{"formula": "Sr2In2Al", "sg": "C2/m", "case": "(001) facet, 10.5 Å slab", "xc": "DFT-r2SCAN", "mean distance to the nearest neighbour [Å]": 3.074, "distance between the film's outermost nuclei [Å]": 8.474, "shortest distance between two atoms [Å]": 2.822}
{"formula": "heazlewoodite-type Ni3Se2", "case": "(10-10) facet, 5.1 Å slab", "xc": "DFT-r2SCAN", "mean distance to the nearest neighbour [Å]": 2.257, "distance between the film's outermost nuclei [Å]": 4.010, "shortest distance between two atoms [Å]": 2.244}
{"formula": "ZrNbNiP", "sg": "P2_1/m", "case": "(010) facet, 3.6 Å slab", "xc": "DFT-r2SCAN", "mean distance to the nearest neighbour [Å]": 2.372, "distance between the film's outermost nuclei [Å]": 2.422, "shortest distance between two atoms [Å]": 2.332}
{"formula": "Rh2Co3", "sg": "R-3m", "case": "(10-11) facet, 4.5 Å slab", "xc": "DFT-r2SCAN", "mean distance to the nearest neighbour [Å]": 2.415, "distance between the film's outermost nuclei [Å]": 3.745, "shortest distance between two atoms [Å]": 2.371}
{"formula": "InGa4Bi", "case": "thin (11-20)-oriented layer, thickness ~7 Å, Ge replacing the outermost Ga atoms", "xc": "DFT-PBEsol", "mean distance to the nearest neighbour [Å]": 2.785, "height between the outermost atoms [Å]": 5.247, "distance from a replaced site to the nearest atom of the rest of the film [Å]": 2.621}
{"formula": "TeO2", "sg": "Ima2", "case": "(100) surface, 10.4 Å film", "xc": "DFT-HSE06", "mean distance to the nearest neighbour [Å]": 1.870, "distance between the film's outermost nuclei [Å]": 9.001, "shortest distance between two atoms [Å]": 1.791}
{"formula": "GaAlSeS", "sg": "P3m1", "case": "2D sheet, 2 monolayers", "xc": "HSE06+D3", "mean distance to the nearest neighbour [Å]": 2.385, "height between the outermost atoms [Å]": 12.85, "mean spacing of the layers [Å]": 8.164}
{"formula": "Pt2Ni3Al5", "sg": "P4/mmm", "case": "(110) facet, 8.3 Å slab", "xc": "DFT-r2SCAN", "mean distance to the nearest neighbour [Å]": 2.470, "distance between the film's outermost nuclei [Å]": 6.434, "shortest distance between two atoms [Å]": 2.361}
{"formula": "Ti2FeCoSb2", "sg": "R3m", "case": "(11-20) facet, 8.2 Å slab", "xc": "DFT-PBEsol", "mean distance to the nearest neighbour [Å]": 2.383, "distance between the film's outermost nuclei [Å]": 6.475, "shortest distance between two atoms [Å]": 2.277}
{"formula": "BaAuO2", "sg": "P6_3/mmc", "case": "(11-20) facet, 6.3 Å slab", "xc": "DFT-r2SCAN", "mean distance to the nearest neighbour [Å]": 2.072, "distance between the film's outermost nuclei [Å]": 3.997, "shortest distance between two atoms [Å]": 1.884}
{"formula": "V2In", "sg": "I4/mmm", "case": "(110) facet, 8.9 Å slab", "xc": "DFT-r2SCAN", "mean distance to the nearest neighbour [Å]": 2.487, "distance between the film's outermost nuclei [Å]": 7.299, "shortest distance between two atoms [Å]": 2.318}
{"formula": "LaRhNiSi2", "sg": "P4/nmm", "case": "(100) surface, 6.1 Å film", "xc": "DFT-r2SCAN", "mean distance to the nearest neighbour [Å]": 2.494, "distance between the film's outermost nuclei [Å]": 4.279, "shortest distance between two atoms [Å]": 2.290}
{"formula": "Ti6TaCo5", "sg": "Immm", "case": "(001) facet, 6.3 Å slab", "xc": "DFT-PBEsol", "mean distance to the nearest neighbour [Å]": 2.488, "distance between the film's outermost nuclei [Å]": 4.326, "shortest distance between two atoms [Å]": 2.373}
{"formula": "ZrPbO4", "sg": "I4_1/a", "case": "(110) facet, 3.7 Å slab", "xc": "DFT-HSE06", "mean distance to the nearest neighbour [Å]": 2.008, "distance between the film's outermost nuclei [Å]": 2.323, "shortest distance between two atoms [Å]": 1.912}
{"formula": "UPAs", "sg": "P4/nmm", "case": "(100) surface, 3.8 Å film", "xc": "DFT-PBEsol", "mean distance to the nearest neighbour [Å]": 2.661, "distance between the film's outermost nuclei [Å]": 2.505, "shortest distance between two atoms [Å]": 2.624}
{"formula": "Hf2TaSi2", "sg": "P4/mbm", "case": "(100) surface, 16.9 Å film", "xc": "DFT-r2SCAN", "mean distance to the nearest neighbour [Å]": 2.573, "distance between the film's outermost nuclei [Å]": 15.72, "shortest distance between two atoms [Å]": 2.417}
{"formula": "Mg5Pt2", "sg": "C2/c", "case": "(001) facet, 7.5 Å slab", "xc": "DFT-r2SCAN", "mean distance to the nearest neighbour [Å]": 2.606, "distance between the film's outermost nuclei [Å]": 5.964, "shortest distance between two atoms [Å]": 2.485}
{"formula": "InSiO3", "sg": "P-31m", "case": "(11-20) facet, 7.1 Å slab", "xc": "DFT-HSE06", "mean distance to the nearest neighbour [Å]": 1.780, "distance between the film's outermost nuclei [Å]": 6.591, "shortest distance between two atoms [Å]": 1.621}
{"formula": "CsAuSe3", "sg": "C2/c", "case": "(001) facet, 7.1 Å slab", "xc": "DFT-HSE06", "mean distance to the nearest neighbour [Å]": 2.622, "distance between the film's outermost nuclei [Å]": 6.321, "shortest distance between two atoms [Å]": 2.357}
{"formula": "NiCuAl2", "sg": "Fm-3m", "case": "(110) facet, 8.2 Å slab", "xc": "DFT-r2SCAN", "mean distance to the nearest neighbour [Å]": 2.471, "distance between the film's outermost nuclei [Å]": 6.311, "shortest distance between two atoms [Å]": 2.414}
{"formula": "CdTe", "sg": "Pbca", "case": "(010) facet, 18.4 Å slab", "xc": "DFT-HSE06", "mean distance to the nearest neighbour [Å]": 2.801, "distance between the film's outermost nuclei [Å]": 16.46, "shortest distance between two atoms [Å]": 2.767}
{"formula": "TlOCl", "sg": "Pmmn", "case": "2D sheet, 2 monolayers", "xc": "HSE06+D3", "mean distance to the nearest neighbour [Å]": 2.327, "height between the outermost atoms [Å]": 14.21, "mean spacing of the layers [Å]": 8.407}
{"formula": "AgCu", "sg": "R-3m", "case": "(11-20) facet, 4.1 Å slab", "xc": "DFT-r2SCAN", "mean distance to the nearest neighbour [Å]": 2.577, "distance between the film's outermost nuclei [Å]": 2.829, "shortest distance between two atoms [Å]": 2.367}
{"formula": "Ca3MgIn4", "sg": "P4/mmm", "case": "(110) surface, 7.9 Å film", "xc": "DFT-r2SCAN", "mean distance to the nearest neighbour [Å]": 3.205, "shortest distance between two atoms [Å]": 3.031}